Computed values

r²SCAN gives the complex formed by antisite silicon on the hafnium sublattice and the hydrogen interstitial (Si_Hf–Hᵢ) in hafnon (hafnium orthosilicate) a binding energy (positive if they attract) (Si_Hf(+1) + H_i(+1) → Si_Hf–H_i(+2)) of 0.73 eV, a binding energy (positive if they attract) (Si_Hf(0) + H_i(+1) → Si_Hf–H_i(+1)) of 1.04 eV and a binding energy (positive if they attract) (Si_Hf(0) + H_i(-1) → Si_Hf–H_i(-1)) of 2.55 eV. HSE gives the complex formed by chlorine incorporated on the carbon sublattice and magnesium incorporated on the silicon sublattice (Cl_C–Mg_Si) in 4H-silicon carbide in No. 186 a binding energy (positive if they attract) (Fermi level at the valence band's top) of 1.65 eV, a binding energy (positive if they attract) (Fermi level at mid-gap) of 3.81 eV, a binding energy (positive if they attract) (Fermi level at the conduction band's bottom) of 1.59 eV and a binding energy (positive if they attract) (between neutral defects) of 6.02 eV. PBE0 gives the complex formed by sulfur incorporated on the oxygen sublattice and a hafnium vacancy (S_O–V_Hf) in monoclinic hafnia (remark: the host may rearrange around S_O–v_Hf(+4); S_O–v_Hf can rearrange into a lower defect; the host may rearrange around v_Hf(0)) a binding energy (positive if they attract) (S_O(+4) + v_Hf(0) → S_O–v_Hf(+4)) of 8.82 eV. PBE0 predicts that La on Zr's site next to La on Zr's site in monoclinic ZrO2 in P21/c (remark: the host may rearrange around La_Zr–La_Zr(0)) has a binding energy (positive if they attract) (La_Zr(0) + La_Zr(0) → La_Zr–La_Zr(0)) of 0.86 eV. r²SCAN predicts that the complex formed by a zinc vacancy and a zinc vacancy (V_Zn–V_Zn) in cubic zinc telluride (remark: the host may rearrange around v_Zn–v_Zn(0); v_Zn–v_Zn can rearrange into a lower defect) has a binding energy (positive if they attract) (v_Zn(0) + v_Zn(0) → v_Zn–v_Zn(0)) of 0.27 eV. r²SCAN gives the complex formed by carbon incorporated on the oxygen sublattice and indium incorporated on the gallium sublattice (C_O–In_Ga) in β-gallium(III) oxide in No. 12 (remark: C_O–In_Ga(+4) may not be converged) a binding energy (positive if they attract) (C_O(+4) + In_Ga(0) → C_O–In_Ga(+4)) of -0.35 eV. HSE gives the complex formed by silicon incorporated on the boron sublattice and silicon incorporated on the boron sublattice (Si_B–Si_B) in c-boron arsenide a binding energy (positive if they attract) (Si_B(+1) + Si_B(+1) → Si_B–Si_B(+2)) of -0.47 eV, a binding energy (positive if they attract) (Si_B(+1) + Si_B(+1) + e⁻ → Si_B–Si_B(+1)) of -0.10 eV and a binding energy (positive if they attract) (Si_B(+1) + Si_B(+1) + 2 e⁻ → Si_B–Si_B(0)) of 0.25 eV. HSE predicts that Ge on In's site next to Mo on In's site in bixbyite In2O3 in Ia-3 has a binding energy (positive if they attract) (Ge_In(+1) + Mo_In(+3) → Ge_In–Mo_In(+4)) of -0.69 eV and a binding energy (positive if they attract) (Ge_In(+1) + Mo_In(+2) → Ge_In–Mo_In(+3)) of -0.48 eV.